First-principles data

B2GP-PLYP-D3(BJ)//ωB97X-D3(BJ) gives the electron-impact fragmentation of YCl2(NiPr2) gas into a rearranged YCl(NiPr2)⁺ cation and the atomic anion Cl⁻ (remark: not checked against measurements) a thermochemical threshold Eth(0 K) of 7.27 eV. ωB97M-V/C-PCM//B3LYP-D4 gives Si–N bond scission by aqueous HF/HCl in the SiN_x model cluster Si(OH)3-NHSi(OH)3 (3 additional explicit water molecules, 1 M preassociated etchant, associative pathway) (remark: this method missed its lab check) a Gibbs free energy of association of the separated reactants into the reactant complex at 25 °C of 3.8 kJ/mol, a Gibbs free energy difference ΔG at 25 °C of transition state 1 (Si-F formation accompanied by H transfer) with respect to the sum of the isolated reactants of 4.7 kJ/mol, a ΔG(separated reactants → intermediate adduct) at 25 °C of -27.9 kJ/mol, a free energy of the second transition state (Si–N bond breaking) relative to the isolated reactants at 25 °C of -21.1 kJ/mol and a G(product complex) − G(separated reactants) at 25 °C of -92.7 kJ/mol. r²SCAN predicts that an In atom (with a share of the trapped electrons; neighbours O at 2.07, 2.12, 2.21 and 2.25 Å; nearest metal Zn at 2.87 Å; 2.32 Å from the defect) at an O vacancy holding one H (charge -1; as H on metal; the missing O was bonded to 3 In and 1 Zn; nearest metals In at 2.2 Å, In at 2.2 Å, Zn at 2.3 Å, In at 2.3 Å and In at 3.1 Å) in amorphous oxide of In and Zn in the atomic ratio 1:2 (remark: such values missed their lab check, which had only other elements; a learned potential made the glass; it may ionize in a larger cell; metals trap two of the electrons, and in HSE06 such forms are almost never as stable as charge +1) has a ¹¹⁵In quadrupole coupling C_Q (eQV_zz/h) of -204 MHz and a quadrupole asymmetry parameter η of 0.69. GGA-PBEsol predicts that the band of the symmetric C-H stretch of CH2 bonded to two C (one mode per cell) at the reacting site after the step N-H* + Ru(EtCp)(dmpd) → N-Ru(EtCp)* + Hdmpd (dmpd = 2,4-dimethylpentadienyl) on β-Si3N4(0001) with NH2 and NH coverages of 6.0 and 6.0 nm⁻² (in-plane cell area of 1.5 nm²) (remark: not checked against measurements; the product may have lower forms; rough, from few k-points) has an in-plane IR intensity per cell (x + y) of 18 km/mol. transition-state theory on RPBE with PBEsol's prefactor gives an isolated Sn adatom at the B-type step (triangular microfacet) on Pd(111) (remark: the same calculation in r2SCAN+rVV10 missed its lab check on barriers; the slab's magnetism may be an artefact) a k_hop,down per path (T = 25 °C) of 120 s⁻¹, a k_hop,down per path (T = 100 °C) of 13000 s⁻¹, a k_hop,down per path (T = 250 °C) of 2.8e+06 s⁻¹ and a k_hop,down per path (T = 400 °C) of 5.4e+07 s⁻¹. r2SCAN+rVV10 gives a Hf atom (bonded to 4 N, and to O and N of the surface) of intact adsorbed Hf(NMe2)4 on aminated m-HfO2(001) with 3.8 bridging NH2/nm² and 3.8 bridging OH/nm² (adsorption density 0.95 nm⁻²) (remark: the surface is metastable, as it has a lower form; at best metastable, as a reacted form is lower) a Hf-N bond length (min) of 2.05 angstrom, a maximum bond distance r_max(Hf–N) of 2.40 angstrom, a r(Hf_ads–O_surf) of 2.11 angstrom, a r(Hf_ads–N_surf) of 2.77 angstrom and a vertical distance above the highest heavy atom of the adsorbate-free surface of 1.7 angstrom. HSE06 on r2SCAN+rVV10 geometries predicts that Al,Mo-codoped polar orthorhombic HfO2 (Pca2₁) with 12.5% Al and 6.25% Mo on the cation sites (no applied stress, one quasirandom Hf26Al4Mo2O64 supercell, single-domain homogeneous reversal by way of the T phase (P4_2/nmc)) (remark: not checked against measurements; the path passes a structure below both polar states; the tetragonal structure is distorted) has a switching barrier Eb of 8.3 meV per formula unit. CCSD(T)//ωB97X-D3(BJ) gives the gas-phase dissociation 1,2,4,5-C6H2F4 → C6HF4 (SMILES Fc1[c]c(F)c(F)cc1F) + H (parent molecule: 1,2,4,5-tetrafluorobenzene) (remark: not checked against measurements) a ΔE_diss(0 K) of 5.05 eV.